r2SCAN meta-GGA predicts that Sc6Si2SeS3 (C2/m) has a partial DOS of Sc 3d states at E_F per eV and Sc atom of 0.49, a partial DOS of Si 3p states at E_F per eV and Si atom of 0.11, a partial DOS of Se 4p states at E_F per eV and Se atom of 0.064 and a partial DOS of S 3p states at E_F per eV and S atom of 0.048. r2SCAN meta-GGA predicts that Sc2Nb4Ga3C3 (C2/c) has a partial DOS of Sc 3d states at E_F per eV and Sc atom of 0.87, a partial DOS of Nb 4d states at E_F per eV and Nb atom of 0.83, a partial DOS of Ga 4s states at E_F per eV and Ga atom of 0.049, a partial DOS of Ga 4p states at E_F per eV and Ga atom of 0.28 and a partial DOS of C 2p states at E_F per eV and C atom of 0.090. r2SCAN meta-GGA gives NiCoYP2 (#119) a partial DOS of Y 4d states at E_F per eV and Y atom of 0.19, a partial DOS of Co 3d states at E_F per eV and Co atom of 0.79, a partial DOS of Ni 3d states at E_F per eV and Ni atom of 0.48 and a partial DOS of P 3p states at E_F per eV and P atom of 0.12. r2SCAN meta-GGA gives Pt4RuW (#12) a partial DOS of W 5d states at E_F per eV and W atom of 0.86, a partial DOS of Ru 4d states at E_F per eV and Ru atom of 1.71 and a partial DOS of Pt 5d states at E_F per eV and Pt atom of 0.53. r2SCAN meta-GGA gives AgPt2Ni (#166) a partial DOS of Ni 3d states at E_F per eV and Ni atom of 0.87, a partial DOS of Pt 5d states at E_F per eV and Pt atom of 0.64 and a partial DOS of Ag 4d states at E_F per eV and Ag atom of 0.061. r2SCAN meta-GGA gives Ni2TiGa (P63/mmc) a partial DOS of Ni 3d states at E_F per eV and Ni atom of 0.26, a partial DOS of Ti 3d states at E_F per eV and Ti atom of 0.34, a partial DOS of Ga 4s states at E_F per eV and Ga atom of 0.008 and a partial DOS of Ga 4p states at E_F per eV and Ga atom of 0.17. r2SCAN meta-GGA gives YScPtAg (P4mm) a partial DOS of Y 4d states at E_F per eV and Y atom of 0.89, a partial DOS of Sc 3d states at E_F per eV and Sc atom of 0.86, a partial DOS of Pt 5d states at E_F per eV and Pt atom of 0.25 and a partial DOS of Ag 4d states at E_F per eV and Ag atom of 0.076. r2SCAN meta-GGA predicts that Al2ZnSc3 (#123) has a partial DOS of Sc 3d states at E_F per eV and Sc atom of 0.78, a partial DOS of Zn 3d states at E_F per eV and Zn atom of 0.018 and a partial DOS of Al 3p states at E_F per eV and Al atom of 0.15. r2SCAN meta-GGA gives CuNi3Nb2 (#194) a partial DOS of Nb 4d states at E_F per eV and Nb atom of 1.02, a partial DOS of Ni 3d states at E_F per eV and Ni atom of 0.57 and a partial DOS of Cu 3d states at E_F per eV and Cu atom of 0.15. r2SCAN meta-GGA gives Ru2Cr2N (#166) a partial DOS of Cr 3d states at E_F per eV and Cr atom of 0.63, a partial DOS of Ru 4d states at E_F per eV and Ru atom of 0.72 and a partial DOS of N 2p states at E_F per eV and N atom of 0.094. r2SCAN meta-GGA gives Al4Ir3Mn (#47) a partial DOS of Mn 3d states at E_F per eV and Mn atom of 0.93, a partial DOS of Ir 5d states at E_F per eV and Ir atom of 0.29 and a partial DOS of Al 3p states at E_F per eV and Al atom of 0.12. r2SCAN meta-GGA gives Sc3P2Se (#194) a partial DOS of Sc 3d states at E_F per eV and Sc atom of 0.44, a partial DOS of P 3p states at E_F per eV and P atom of 0.035 and a partial DOS of Se 4p states at E_F per eV and Se atom of 0.030. r2SCAN meta-GGA gives Zn8RuSc3 (#156) a partial DOS of Sc 3d states at E_F per eV and Sc atom of 0.99, a partial DOS of Ru 4d states at E_F per eV and Ru atom of 1.18 and a partial DOS of Zn 3d states at E_F per eV and Zn atom of 0.014. r2SCAN meta-GGA gives Zn5Fe4 (#139) a partial DOS of Fe 3d states at E_F per eV and Fe atom of 0.54 and a partial DOS of Zn 3d states at E_F per eV and Zn atom of 0.009. r2SCAN meta-GGA gives GaIr3Ca2Ge4 (#115) a partial DOS of Ca 3d states at E_F per eV and Ca atom of 0.36, a partial DOS of Ir 5d states at E_F per eV and Ir atom of 0.68, a partial DOS of Ga 4s states at E_F per eV and Ga atom of 0.060, a partial DOS of Ga 4p states at E_F per eV and Ga atom of 0.21, a partial DOS of Ge 4s states at E_F per eV and Ge atom of 0.036 and a partial DOS of Ge 4p states at E_F per eV and Ge atom of 0.41. r2SCAN meta-GGA gives Pd6MgSb2 (#12) a partial DOS of Pd 4d states at E_F per eV and Pd atom of 0.29, a partial DOS of Sb 5s states at E_F per eV and Sb atom of 0.12 and a partial DOS of Sb 5p states at E_F per eV and Sb atom of 0.45.